According to RPBE//rev-vdW-DF2, the reaction cyclo[C(CH)CCHCHCH]* → cyclo[C(C)CCHCHCH]* + H* on Al/Sc-terminated Al3Sc(111) (remark: not checked against measurements) has a reaction energy for separately adsorbed reactants and products of 0.66 eV.